Computed values

With r2SCAN+rVV10, we obtain for the reaction aniline → NHPh* + H* (by N-H scission, opening one of the surface's Si-O bonds) on α-cristobalite SiO2(101) slab terminated with chlorine at 4.9 atoms/nm² (lateral cell area: 1.63 nm²) a length of the new H-O bond in the product of 0.99 Å and a length of the new N-Si bond in the product of 1.72 Å.